DFT results

trigonal Ca2SnSe3 (10-12) surface (P-3m1, #164), outermost layer Ca2SnSe3, subsurface Ca2SnSe3 / r²SCAN+rVV10 / surface energy per unit area 0.46 J/m2
HgCd2S3 (Cmc21), Fe on Cd's site / HSE06 / donor level (+/0) above Ev 0.66 eV / donor level (+/0) below Ec 0.95 eV